## omeiite (OsAs2) (Pnnm, orthorhombic)
DFT (PBEsol) results
mean relative phonon linewidth at 300 K (BTE, PBEsol): 0.4 %
phonon thermal conductivity κ_ph in the direction of poorest heat conduction at 300 K calculated with PBEsol: 29.80 W/mK
lattice thermal conductivity anisotropy ratio (max/min) at 300 K in PBEsol: 1.1
κ_L in the highest-conductivity direction (BTE, PBEsol, 300 K): 32.42 W/mK
MFP above which phonons contribute half of κ_L at 300 K from the Boltzmann transport equation with PBEsol: 81.3 nm
PBEsol-BTE mean phonon thermal conductivity at 300 K neglecting phonon-isotope scattering: 31.73 W/mK